Simulation summary

Crystal; Symmetry; Case; Theory; Remark; Theoretical electronic band gap [eV]; experiment
Zr3Te2S; R32, rhombohedral; -; HSE06; -; 0.00; -
Cd3SeTe2; Imm2; (010) surface, 6.7 Å film; PBEsol+D3(BJ); -; 1.53; -
BaHfO2; R3m; (11-20) surface, 5.5 Å film; PBEsol; doubtful: the gap is so narrow that the bands may be crossed or inverted; 0.05; -
ZrTiH2; Pm; -; r2SCAN; -; 0.00; -
LiCl; P63mc; (11-20) surface, 5.9 Å film; HSE06+D3(BJ); -; 7.05; bulk LiCl (rock salt, Fm-3m): band gap = 9.4 eV (mostly low-temperature values)
(100)-oriented Al3Cu2Ag surface; C2, monoclinic; 9.1 Å film; PBEsol; -; 0.00; -
SnSO4; Pnma, orthorhombic; nanosheet, 1 layer; LDA; -; 4.21; -
CdZnK2O3; P21, monoclinic; -; HSE06; -; 2.48; -